Simulation summary

crystal, symmetry, case, method, result
gallium nitride, "P63/mmc, No. 194", under 10 GPa pressure, LDA, elastic constant C33 252.2 GPa; elastic constant C44 119.3 GPa
Co2LaYSi2, "P4mm, No. 99", -, PBE, computed band gap 0.00 eV